Calculated properties

## Ba2LaSbO6 (space group R-3)
DFT (r2SCAN) results
density: 6.49 g/cm³
energy above competing phases: -78 meV/atom
cohesive energy: 5.62 eV/atom

## ThTiO4 (space group P21/c)
DFT (r2SCAN) results
density: 7.56 g/cm³
energy above competing phases: 37 meV/atom
cohesive energy: 7.39 eV/atom